{"compound": "CrGa", "space_group": "Cmcm", "method": "HSE12s", "remark": "doubtful: it relaxed to a cell whose proportions differ from the given one's by over 8%", "mean density of states in a window of roughly ±0.2 eV centred on EF [states/eV per atom]": 0.293, "spin polarization near the Fermi level [%]": 8.35, "maximum local spin moment [Bohr magnetons]": 4.105}
{"compound": "Y3Pt2NiGa3", "space_group": "P-62m", "method": "r2SCAN-L", "remark": "doubtful", "mean density of states in a window of roughly ±0.2 eV centred on EF [states/eV per atom]": 0.720}
{"compound": "YPt2NiB", "space_group": "P4/mmm", "method": "r2SCAN+SOC", "mean density of states in a window of roughly ±0.2 eV centred on EF [states/eV per atom]": 0.556}
{"compound": "Ta2WCu", "space_group": "Fm-3m", "method": "mBEEF", "mean density of states in a window of roughly ±0.2 eV centred on EF [states/eV per atom]": 0.809, "average band velocity magnitude at EF [10⁵ m/s]": 3.612}
{"compound": "Pt3Au2", "space_group": "P-3m1", "system": "(11-20) biaxial strain, ε = +1%", "method": "r²SCAN", "mean density of states in a window of roughly ±0.2 eV centred on EF [states/eV per atom]": 0.872, "E_strain [meV per atom]": 2.694, "mean biaxial stress (tension positive) [GPa]": 2.782}
{"compound": "SrPt3Ga2", "space_group": "P6/mmm", "method": "HISS", "mean density of states in a window of roughly ±0.2 eV centred on EF [states/eV per atom]": 0.209, "isotropic shear modulus μ (Hill approximation) [GPa]": 70.68, "Young's modulus (Voigt–Reuss–Hill average) [GPa]": 182.2, "elastic modulus C11 [GPa]": 228.2, "elastic modulus C12 [GPa]": 76.17, "elastic modulus C13 [GPa]": 102.8}
{"compound": "Ti3TaAl4", "space_group": "C2/m", "method": "GGA-PBEsol", "mean density of states in a window of roughly ±0.2 eV centred on EF [states/eV per atom]": 0.737, "isotropic shear modulus μ (Hill approximation) [GPa]": 77.15, "Young's modulus (Voigt–Reuss–Hill average) [GPa]": 193.8, "Voigt-Reuss-Hill Poisson ratio ν_VRH": 0.256, "polycrystalline P-wave velocity [km s⁻¹]": 6.448, "polycrystalline shear wave velocity [km s⁻¹]": 3.694}
{"compound": "ZrSbSe", "space_group": "Immm", "method": "MS-PBEl", "mean density of states in a window of roughly ±0.2 eV centred on EF [states/eV per atom]": 0.188}
{"compound": "GaAl3N2Bi2", "space_group": "Cmm2", "method": "r²SCAN", "mean density of states in a window of roughly ±0.2 eV centred on EF [states/eV per atom]": 0.209}
{"compound": "Mn5Fe", "space_group": "P-62m", "method": "GGA-PBEsol", "mean density of states in a window of roughly ±0.2 eV centred on EF [states/eV per atom]": 1.235}
{"compound": "IrPt3", "space_group": "P4/mmm", "method": "GGA-PBEsol", "mean density of states in a window of roughly ±0.2 eV centred on EF [states/eV per atom]": 1.619, "isotropically averaged Drude plasma energy [eV]": 7.274, "ħω_p,ab [eV]": 7.549, "intraband plasma frequency ωp (E ∥ c) [eV]": 6.689, "orientation-averaged ρλ product [10⁻¹⁶ Ω m²]": 4.489, "ab-plane ρ × λ [10⁻¹⁶ Ω m²]": 4.184}
{"compound": "211 MAX phase Ta2AlC", "system": "(10-10) biaxial strain, ε∥ = +2.4%, ε⊥ = 0", "method": "HSE", "mean density of states in a window of roughly ±0.2 eV centred on EF [states/eV per atom]": 0.303, "E_strain [meV per atom]": 24.14, "mean biaxial stress (tension positive) [GPa]": 10.57}